DFT results

compound, space group, case, method, remark, result
rhombohedral YOF, R-3m, holes, r2SCAN with spin–orbit coupling, -, max. power factor/τ (T = 300 K) 18 ×10¹⁰ W/(m K² s); max. power factor/τ (T = 600 K) 31 ×10¹⁰ W/(m K² s); max. power factor/τ (T = 900 K) 35 ×10¹⁰ W/(m K² s)
ScB2C2, Pbam, holes, r2SCAN with spin–orbit coupling, "The undoped crystal's own electrons and holes change the coefficient by 10 μV/K or more up to 10²¹ per cm³ at 300 K, up to 10²¹ at 600 K and up to 10²¹ at 900 K, and the second set's often at heavier doping and lower temperature too. Those values, of which some even have their sign reversed, hang on the overlap, and on giving electrons and holes the same relaxation time. r2SCAN can close a real gap", Seebeck coefficient at 600 K and a carrier concentration of 1e+18 cm⁻³ -5 uV/K; Seebeck coefficient at 600 K and a carrier concentration of 1e+19 cm⁻³ -5 uV/K; Seebeck coefficient at 600 K and a carrier concentration of 1e+20 cm⁻³ -5 uV/K; Seebeck coefficient at 600 K and a carrier concentration of 1e+21 cm⁻³ -6 uV/K